Compound & Symmetry & System & Functional & Result \\
\hline
Fe2Pt2Ni5 & - & (100) film, about 12 Å thick (on the ordered crystal's own axes) & PBEsol & calculated band gap 0.00 eV \\
ordered InP$_{0.25}$As$_{0.75}$ & R$\bar{3}$m, #166 & - & SG4 & DOS near E$_F$ (about ±0.2 eV) 0.550 states/eV per atom \\
VCrFeSi & F$\bar{4}$3m, #216 & - & PBEsol+DMFT & highest long-lived on-site d-electron moment in the paramagnetic (PM) phase 0.451 μB; highest instantaneous on-site magnetic moment of the d electrons 1.915 μB; mass enhancement factor 1.414 \\
Cr2Pd2AgAu3 & Fmmm & - & PBEsol & bulk modulus B$_0$ 164 GPa \\
Al$_2$BP$_3$ & - & (100) slab, approximately 7 Å thick, indexed in the ordered unit cell, with As on the outermost P sites & PBEsol & calculated smallest direct gap 0.588 eV \\
Mn$_2$SnS$_6$ & C2/m, #12 & 2D sheet, layer number N = 1 & LDA & electron affinity χ 5.93 eV \\
Sc$_3$Pd$_2$ & P4/mmm, #123 & (110) face, 4.6 Å thick layer & HSE06 & electron work function 3.17 eV \\
ThPbBr$_6$ & P$\bar{3}$1c, #163 & - & r2SCAN+rVV10 & electron band mass 1.25 m_e \\